Simulation summary

r2SCAN+D4 run on TiV6O17 (C2/m, no. 12) finished: formation energy per atom = -2.6 eV/atom